Simulation summary

According to r2SCAN meta-GGA, Ag₃CsRb₂Sb₂ in R3̄m has a calculated band-gap energy of 1.47 eV. At the r2SCAN meta-GGA level, InGa5Sb6 in R3 shows a calculated occupied-unoccupied gap of 0.164 eV. According to HSEsol, AlAu (0001) in P6₃/mcm (7.1 Å thick film) (remark: doubtful) has a near-Fermi-level density of states (DOS, window half-width ≈ 0.2 eV) of 0.301 states/eV per atom. According to r²SCAN+SOC, v_C[0] (site 2 of 3) in C₅GeSi₆ in C222 (72-site supercell) has a calculated maximum gap around the Fermi energy of 0.225 eV and a calculated occupied-unoccupied gap of 0.225 eV. According to DFT-LDA, the (11-20) surface of Rb4KH5 in R-3m (8.3 Å film) has an EA of 1.14 eV. According to BEEF-vdW, Ga₂SSi (110) in I4̄2d (5.9 Å thick film) (remark: doubtful: it includes the strain energy of another functional's geometry) has a specific surface energy of 0.70 J/m². At the DFT (PBEsol) level, HfIr₂Y (110) in P4/mmm (4.5 Å thick film) shows a near-Fermi-level density of states (DOS, window half-width ≈ 0.2 eV) of 0.562 states/eV per atom. At the BLYP level, Sb₂TiV₅ in P4̄m2 shows a near-Fermi-level density of states (DOS, window half-width ≈ 0.4 eV) of 1.180 states/eV per atom.